Q: What does r2SCAN give for diffusive transport of fluorine along the Ir(111)/TiN(111) coincidence interface (TiN terminated by Ti) (16:13 lattice match, 13.9° rotation, strains of 0.8% and 0.8% in TiN) (remark: this method missed its lab check; an idealized interface; metastable, as the host can rebuild around the defect)?
A: The energy difference between the substitutional F–vacancy pair on Ir sites and the most stable state of F there is 0.70 eV.